Computed values

crystal & space group & measured & theory & result \\
\hline
rock-salt NaBr & Fm-3m & band gap 7.5 eV (rock-salt, approximate) & GW (G₀W₀@PBEsol) & computed band-gap energy 6.5 eV \\
NbW2CN2 & P-6m2 & - & PET-MAD-S 1.6 (machine-learned potential) & cell volume per atom 11 Å3/atom \\